Simulation summary

Formula	Space group	Method	Largest sphere-integrated spin magnetic moment [Bohr magnetons]
Na5TcO4F2	Amm2	r2SCAN	0.91